Simulation summary

rock-salt LiCl (Fm-3m), (110) surface, 14.3 Å film / r²SCAN / ionization potential (IP): 7.0 eV
In2SSe2 (#8), two-dimensional structure, 2 layers / PBE+D3(BJ) (remark: doubtful) / ionization potential (IP): 6.2 eV
beta-platinous iodide(010) surface (#14), 17.0 Å film / PBE / ionization potential (IP): 5.4 eV
M'-YTaO4 (P2/c), (010) surface, 5.5 Å film / LDA / ionization potential (IP): 7.8 eV
Pb2SSe(100) surface (#129), 8.6 Å film / PW91 / ionization potential (IP): 4.5 eV
HfO2 (hafnium(IV) oxide), (010) thin film, about 8 Å thick / PBE / ionization potential (IP): 3.7 eV
MoSe2 (molybdenum(IV) selenide), substitutional P impurity at the Se site in a sheet, 7.14% P / HSE03 / ionization potential (IP): 5.6 eV
AlGa2AsSb2(010) surface (#44), 4.2 Å film / PBEsol / ionization potential (IP): 5.0 eV
As2Se3 (P21/c), sheet, 2 layers / PBEsol+D3 / ionization potential (IP): 5.2 eV
CdSe (cadmium(II) selenide), (110) thin film, about 9 Å thick, with Te for the outermost Se / r2SCAN+D3(BJ) / ionization potential (IP): 5.4 eV
rocksalt magnesium monoxide(110) surface, 6.0 Å film / PBEsol / ionization potential (IP): 4.8 eV; vs expt.: MgO (Fm-3m): ionisation energy = 6.7 eV (MIES)
In3NAs2 (Imm2), (100) surface, 8.0 Å film / PBE+D3(BJ) / ionization potential (IP): 5.0 eV
Sb2Se2Te, two-dimensional structure / PBE / ionization potential (IP): 5.5 eV
HgZnSSe (P3m1), (11-20) surface, 4.0 Å film / HSE06 / ionization potential (IP): 6.4 eV
chalcopyrite copper thiogallate(110) surface, 5.6 Å film / PBEsol+D3 / ionization potential (IP): 5.6 eV
SnGeSi (Imm2), (100) surface, 6.2 Å film, hydrogen-capped / PBEsol / ionization potential (IP): 4.5 eV